{"formula": "(10-1) ordered NaSn₀.₅Ge₀.₅P surface", "sg": "Pm", "xc": "r2SCAN+rVV10", "remark": "may be polar", "surface energy γ [J/m^2]": 0.75}
{"formula": "Sr4Bi2Te", "sg": "I-42d", "xc": "QSGW with the vertex", "quasiparticle band gap from QSGW including vertex corrections [eV]": 1.91, "E_g^dir (QSGW + vertex) [eV]": 1.91}